DFT results

As-vacancy–2H complex near the Al2O3/In0.5Ga0.5As(001) interface, In0.5Ga0.5As cation-terminated, In0.5Ga0.5As side, 2.0 Å from interface 1, i.e. the upper (001) face of In0.5Ga0.5As with cation termination meeting Al2O3 | HISS (remark: one site in one model; a metastable level in HSE06; the passivant doesn't stay bonded at the defect; includes a wider rearrangement of the stack; its depth differs with its charge; the same calculation in HSE06 missed its lab check) | trap energy ET − EV for the +5/+4 transition, with respect to the In0.5Ga0.5As valence band: 0.31 eV | trap energy ET − EV for the +3/+2 transition, with respect to the In0.5Ga0.5As valence band: 0.47 eV | trap energy ET − EV for the +2/+1 transition, with respect to the In0.5Ga0.5As valence band: 0.08 eV